Computed values

1. NbSn3S7Se (P3m1): mTASK calculated band gap 0.00 eV
2. Ba3CaO4 (Pm-3m): DFT (LDA) calculated band gap 1.90 eV